Ba2TeSe (Pmmn, orthorhombic) / HSE06 with spin–orbit coupling / σ/τ at zero doping and T = 900 K: 1.2e-05 ×10¹⁸ per Ω m s
RhSi3P3 (P21, monoclinic) / r²SCAN with spin–orbit coupling / ratio of electrical conductivity to relaxation time along the highest-conductivity axis at 600 K without doping: 3.2e-05 ×10¹⁸ per Ω m s / second-largest eigenvalue of the σ/τ tensor at zero doping and 600 K: 1.2e-05 ×10¹⁸ per Ω m s / undoped σ/τ along the least conducting axis at 600 K: 5.7e-06 ×10¹⁸ per Ω m s
CuKS (Pnma, orthorhombic) / r²SCAN with spin–orbit coupling / σ/τ at zero doping and T = 900 K: 0.00010 ×10¹⁸ per Ω m s
ZrBaN2 (P4/nmm, tetragonal) / r²SCAN with spin–orbit coupling / σ/τ at zero doping and T = 600 K: 9.8e-06 ×10¹⁸ per Ω m s